DFT results

formula  space group  system  method  remark  result
tantalum disulfide (TaS2)  -  sheet  WC  -  DOS near E_F (about ±0.2 eV) 0.739 states/eV per atom
hcp palladium  P6_3/mmc  -  DFT-PBE  without LO-TO splitting  highest optical phonon frequency at Γ 205 cm^-1
hafnium zirconium oxide (HfZr3O8)  Pmm2  uniaxial strain ∥ [010]: -2.4%  DFT-PBEsol  -  first-shell O bond distance (max.) 2.600 angstrom; average transverse strain 0.859 %
Mn-Fe-Pd compound MnFe2Pd9  P4/mmm  -  MACE-MPA-0 (machine-learned potential)  -  elastic stiffness coefficient c44 99.55 GPa
Ga2TeS  R-3m  -  DFT-PBE  -  DOS near E_F (about ±0.2 eV) 0.459 states/eV per atom; Fermi-surface average of v_F 7.956 10⁵ m/s
InAl2BP4  P3m1  -  HSE06@PBE  -  theoretical minimum direct energy gap 0.937 eV
sodium bismuth sulfide (NaBiS2)  I4_1/amd  -  MACE-MPA-0 (machine-learned potential)  -  total energy with respect to the R-3m structure 26.68 meV atom⁻¹
hafnium titanium niobium nitride (HfTiNb2N4)  P2/m  uniaxial strain ∥ [001]: +1%  LAK  -  average volume per atom 11.0 Å³/atom